DFT results

Ca$_{3}$Al$_{4}$Si$_{2}$ (space group P$\bar{6}$2m, No. 189) / DFT-r2SCAN / colour CIELAB (L*): 80 / colour CIELAB (a*): 2 / colour CIELAB (b*): -2 / colour CIELAB (C*): 3